DFT results

DFT-PBEsol predicts that Ag2CuGaF6 (C2/m) has a cell volume per atom of 13.5 Å³ per atom.
DFT (r2SCAN) predicts that BaTiNb2O8 (P-3m1) (-3% uniaxial strain along [11-20]) has a mean strain normal to the load axis of 1.037 %.
DFT-PBEsol gives AlB2-type HfB2 (biaxially strained by +2.25% in the (10-10) plane, cell otherwise fixed) a lowest optical phonon frequency at Γ (imaginary shown as negative) of 412.4 cm^-1.
DFT (r2SCAN) predicts that monoclinic In2Ge2ScGaTe6 (No. 5) has a density of states within about 0.4 eV of the Fermi energy of 0.291 states/eV per atom.
DFT-PBEsol gives Cu2CdI4 (I-42m) a formation enthalpy of -0.49 eV atom⁻¹.
DFT (LDA) predicts that WC-type TaC (No. 187) has a formation enthalpy of -0.26 eV atom⁻¹. When TaC (cubic, Fm-3m) is measured, the formation enthalpy is -143.1 kJ/mol, or -0.7416 eV/atom (298 K).
HISS gives orthorhombic HfTi2N2 (No. 71) (external pressure of 2.5 GPa) a cell volume per atom of 12.0 Å³ per atom.
DFT (r2SCAN) gives hexagonal Zr2Ga (No. 194) a density of states within about 0.2 eV of the Fermi energy of 0.886 states/eV per atom, a Drude ħω_p (rms average over x, y and z) of 4.139 eV, a basal-plane Drude plasma energy ħω_p of 3.340 eV, an intraband plasma energy for polarisation parallel to the c axis of 5.393 eV, a ρ × λ (directional average) of 11.58 10⁻¹⁶ Ω m² and a bulk resistivity × MFP, basal plane of 17.08 10⁻¹⁶ Ω m².